- MnGa (P213), on the lattice of MnSi: PET-OMat-S (machine-learned potential) (remark: without LO-TO splitting) maximum zone-center phonon frequency (no LO-TO splitting) 383 1/cm
- Cs<sub>2</sub>SCl<sub>4</sub>Br<sub>2</sub> (I4/mmm, tetragonal): DFT-HSE06 (remark: without LO-TO splitting) maximum zone-center phonon frequency (no LO-TO splitting) 339 1/cm